DFT results

compound	system	theory	remark	thermodynamic charge transition level ε(-1/-2) referenced to the InAs valence band maximum [eV]
In vacancy in the interface region of HfO2 on In-terminated InAs(001)	InAs side of interface 2 between the lower cation-terminated InAs(001) surface and HfO2, depth 0.2 Å, site bonded to 2 As and 3 O	r2SCAN	one site in one model; one charge is only metastable; includes a wider rearrangement of the stack; the defect moves or rebonds away from this site; the same calculation in HSE06 missed its lab check	0.45